Computed values

When electrons in SrCuSbOSe2 (P21/m) is calculated with HSE06+SOC, the absolute Seebeck coefficient S(T = 300 K) at doping level N = 1e+18 cm⁻³ is -524 μV/K, the absolute Seebeck coefficient S(T = 300 K) at doping level N = 1e+19 cm⁻³ is -327 μV/K, the absolute Seebeck coefficient S(T = 300 K) at doping level N = 1e+20 cm⁻³ is -140 μV/K and the absolute Seebeck coefficient S(T = 300 K) at doping level N = 1e+21 cm⁻³ is -24 μV/K.

We ran r2SCAN+SOC on p-type conduction in As2Se2S (R3m, rhombohedral) (remark: The undoped crystal's own electrons and holes change the coefficient by 10 μV/K or more up to 10¹⁸ per cm³ at 600 K and up to 10¹⁹ at 900 K, and the second set's often at heavier doping and lower temperature too. Those values hang on the gap, and on giving electrons and holes the same relaxation time. r2SCAN usually makes a gap too narrow. HSE06 gives these bands a gap of 0.97 eV) and found that its absolute Seebeck coefficient S(T = 300 K) at doping level N = 1e+18 cm⁻³ is 586 μV/K, its absolute Seebeck coefficient S(T = 300 K) at doping level N = 1e+19 cm⁻³ is 390 μV/K, its absolute Seebeck coefficient S(T = 300 K) at doping level N = 1e+20 cm⁻³ is 209 μV/K and its absolute Seebeck coefficient S(T = 300 K) at doping level N = 1e+21 cm⁻³ is 72 μV/K.

When p-type conduction in ZnMgSe2 (Cm, monoclinic) is calculated with r2SCAN+SOC, the absolute Seebeck coefficient S(T = 300 K) at doping level N = 1e+18 cm⁻³ is 548 μV/K, the absolute Seebeck coefficient S(T = 300 K) at doping level N = 1e+19 cm⁻³ is 352 μV/K, the absolute Seebeck coefficient S(T = 300 K) at doping level N = 1e+20 cm⁻³ is 171 μV/K and the absolute Seebeck coefficient S(T = 300 K) at doping level N = 1e+21 cm⁻³ is 56 μV/K.

When free carriers (electrons) in Ga2Ir (Cmcm, orthorhombic) is calculated with HSE06+SOC, the absolute Seebeck coefficient S(T = 300 K) at doping level N = 1e+18 cm⁻³ is 1 μV/K, the absolute Seebeck coefficient S(T = 300 K) at doping level N = 1e+19 cm⁻³ is 1 μV/K, the absolute Seebeck coefficient S(T = 300 K) at doping level N = 1e+20 cm⁻³ is 2 μV/K and the absolute Seebeck coefficient S(T = 300 K) at doping level N = 1e+21 cm⁻³ is 3 μV/K.

When holes in BaSeO3 (P21/m) is calculated with r2SCAN+SOC, the absolute Seebeck coefficient S(T = 300 K) at doping level N = 1e+18 cm⁻³ is 654 μV/K, the absolute Seebeck coefficient S(T = 300 K) at doping level N = 1e+19 cm⁻³ is 456 μV/K, the absolute Seebeck coefficient S(T = 300 K) at doping level N = 1e+20 cm⁻³ is 261 μV/K and the absolute Seebeck coefficient S(T = 300 K) at doping level N = 1e+21 cm⁻³ is 91 μV/K.

We ran r2SCAN+SOC on electrons in In4Se3S (P63mc) and found that its absolute Seebeck coefficient S(T = 300 K) at doping level N = 1e+18 cm⁻³ is -252 μV/K, its absolute Seebeck coefficient S(T = 300 K) at doping level N = 1e+19 cm⁻³ is -97 μV/K and its absolute Seebeck coefficient S(T = 300 K) at doping level N = 1e+20 cm⁻³ is -23 μV/K.

When p-type conduction in EuGe2-type CaSi2 (P-3m1, trigonal) is calculated with r2SCAN+SOC (remark: The undoped crystal's own electrons and holes change the coefficient by 10 μV/K or more up to 10²¹ per cm³ at 300 K, up to 10²¹ at 600 K and up to 10²¹ at 900 K, and the second set's often at heavier doping and lower temperature too. Those values, of which some even have their sign reversed, hang on the overlap, and on giving electrons and holes the same relaxation time. r2SCAN can close a real gap), the absolute Seebeck coefficient S(T = 300 K) at doping level N = 1e+18 cm⁻³ is -11 μV/K, the absolute Seebeck coefficient S(T = 300 K) at doping level N = 1e+19 cm⁻³ is -11 μV/K, the absolute Seebeck coefficient S(T = 300 K) at doping level N = 1e+20 cm⁻³ is -11 μV/K and the absolute Seebeck coefficient S(T = 300 K) at doping level N = 1e+21 cm⁻³ is -9 μV/K.

When p-type conduction in C6H18O8P2Zn (C2/c, monoclinic) is calculated with r2SCAN+SOC, the absolute Seebeck coefficient S(T = 300 K) at doping level N = 1e+18 cm⁻³ is 717 μV/K, the absolute Seebeck coefficient S(T = 300 K) at doping level N = 1e+19 cm⁻³ is 519 μV/K, the absolute Seebeck coefficient S(T = 300 K) at doping level N = 1e+20 cm⁻³ is 319 μV/K and the absolute Seebeck coefficient S(T = 300 K) at doping level N = 1e+21 cm⁻³ is 104 μV/K.